1. gas-phase dissociative ionization e⁻ + MeSH → CH2SH + H⁺ + 2 e⁻, parent molecule: methanethiol: ωB97M-V//ωB97X-D3(BJ) (remark: not checked against measurements) thermodynamic threshold energy at 0 K 17.46 eV
2. 4H-silicon carbide in #186, Y_Si, at the 2a Wyckoff position with 4 C nearest neighbours, average distance 1.88 Å: r2SCAN with HSE06 band edges (remark: this method missed its lab check on levels) 0–0 transition energy for electron capture starting from charge state 0 2.15 eV, reorganisation energy λ for electron capture by a centre of charge 0 0.34 eV, average phonon energy ⟨ħω⟩ for electron trapping at a defect of charge 0 70 meV, lower bound to the Huang-Rhys S factor for electron capture at a centre in charge state 0 4.8, classical barrier for electron capture by multiphonon emission at a center of charge 0 2.43 eV, spectral width of the emission at T = 300 K (e⁻ capture, initial q = 0) 0.39 eV
3. antiferrodistortive strontium titanium oxide, (Va_Sr + H_i) complex, charge 0, spin 1/2, about C1 symmetry, nucleus: O with 2 Ti at 1.88 to 1.98 Å and 3 Sr at 2.70 to 2.78 Å, 2.76 Å from the atom with the most spin: r2SCAN on HSE06 geometries (remark: this charge is never the stable one; some of the distortion may be the host's own; the sign means little, as η is near 1) oxygen-17 quadrupole coupling constant (QCC) -0.97 MHz
4. ruthenium monosilicide in #221, migration of the B interstitial, at the highest-energy saddle point for 3D diffusion, B coordinated by 3 Si and 2 Ru: r2SCAN B Bader charge -0.71 e, QTAIM atomic basin volume of B 8.1 Å3
5. W(001)/orthorhombic Hf0.5Zr0.5O2/W(001) stack with 6.0 extra O atoms per nm², W atom (bonded to 1 H at 1.86 Å, 2 O at 2.16 to 2.17 Å and 6 W at 2.66 to 3.41 Å; bonded to the added H; in the electrode's outer plane that the polarization points towards) at interstitial H (0.4 Å outside the electrode's outer plane that the polarization points towards) in a stack: PBEsol ΔSCF on r2SCAN geometries (remark: atoms' shifts narrowly missed their lab check; one small model of the interface; the stack has a lower, rebuilt form) W 4f CLS vs. the same atom with the defect absent -0.02 eV, contribution of initial-state effects to the tungsten 4f XPS shift compared with the same atom without the defect -0.09 eV, final-state contribution to the W 4f core-level shift relative to the same atom without the defect 0.07 eV
6. reaction MoO2Br2(g) + CH3OH(g) → Mo(s) + HCHO(g) + O2(g) + 2 HBr(g): optB88-vdW//rev-vdW-DF2 (remark: this method missed its lab check, putting depositions too far uphill) ΔE_elec of reaction 6.86 eV, free energy of reaction, ΔG_r, at 200 °C and a partial pressure of 1 bar for each gas 5.31 eV, free energy of reaction, ΔG_r, at 300 °C and a partial pressure of 1 bar for each gas 5.05 eV, free energy of reaction, ΔG_r, at 400 °C and a partial pressure of 1 bar for each gas 4.80 eV
7. Re3B in #63, DFT-r2SCAN optimised structure, a_0 < c_0 < b_0: LAK G/A (ballistic) across (001) 0.843 ×10¹⁵ S/m², G/A (ballistic) across (100) 0.914 ×10¹⁵ S/m², G/A (ballistic) across (010) 0.518 ×10¹⁵ S/m², G/A (ballistic) across (110) 0.892 ×10¹⁵ S/m², G/A (ballistic) across (101) 0.929 ×10¹⁵ S/m², G/A (ballistic) across (011) 0.772 ×10¹⁵ S/m²
8. a-InZnO (In:Zn = 1:1), Zn atom (bonded to 4 O; 3.43 Å from the defect) at an O vacancy holding one H (charge +1; as H on metal; the missing O was bonded to 4 In; nearest metals In at 2.1 Å, In at 2.1 Å, In at 2.4 Å, In at 2.5 Å and In at 3.6 Å): r2SCAN (remark: not checked against measurements; a learned potential made the glass; without the cell's charged background, about 0.2 eV higher per unit of positive charge; with the core hole its sign may differ) initial-state Zn 1s core-level binding energy shift relative to the Zn average in the defect-free film -0.11 eV, Zn 1s BE shift (initial state only, same atom, defective minus pristine) -0.02 eV
9. amorphous SiO2 of low density, reaction Si-O + HF → Si-F + H-O of one molecule with one Si-O bond, at one 1.62 Å bond picked as typical, with the attacked Si bonded to 4 O, and the leaving O to 2 Si at an angle of 125° to the bond: transition-state theory on r2SCAN+rVV10 (remark: not checked against measurements; the glass is a bond-switching model; the attacked bond doesn't fully break; no tunnelling or back reaction) lg A at 25 °C (prefactor A in s⁻¹, incl. ZPVE contribution) 13.9, log₁₀ k (k in s⁻¹, from the reactant complex, 400 °C) 5.2, log₁₀ of the pseudo-first-order rate constant per bond in s⁻¹, in equilibrium with gas at 1 bar and 400 °C -1.4, lg A at 400 °C (prefactor A in s⁻¹, incl. ZPVE contribution) 13.2, log₁₀ k (k in s⁻¹, from the reactant complex, 900 °C) 8.4, log₁₀ of the pseudo-first-order rate constant per bond in s⁻¹, in equilibrium with gas at 1 bar and 900 °C 1.6
10. HfSiO4 in I41/amd, vacancy of Hf, net spin 1 μB at charge -3 and 0 μB at charge -4: DD-r2SCAN (remark: one charge is never the lowest (negative U)) (-3/-4) defect level above the top of the valence band 2.79 eV, (-3/-4) defect level below the bottom of the conduction band 5.80 eV
11. aqueous cleavage of the Al-O bond of [C2H8AlO8]⁺ (SMILES O=C1[O][Al+:1](<-[OH2])(<-[OH2])(<-[OH2])(<-[OH2:2])[O]C1=O, between its mapped atoms) by water, +3 explicit H2O, pure H2O, H2O exchange: PBE0-D3(BJ)/SMD//B3LYP-D4 (remark: this method missed its lab check; ωB97M-V's barriers on metals are below measured ones) activation free energy at 25 °C (largest rise from the reactants or any earlier minimum) 32.4 kJ/mol, log₁₀(k_TST/s⁻¹) per bond (pure H₂O, 25 °C) 7.1
12. first intermediate in the cleavage of the Si–O bond of the SiO2 cluster model Si(OSiH3)(OH)2-OSiH3 by HF in aqueous solution, 6 further explicit waters, etchant at 1 mol/L, associative path; at this point: adduct: ωB97M-V/SMD//B3LYP-D4 Wiberg bond order (WBO) of the silicon–oxygen bond to the leaving group 0.52, IAO charge on the central Si atom 1.89 e, IAO-derived partial atomic charge on the O being displaced -1.02 e, Wiberg bond order of the new Si–F bond 0.48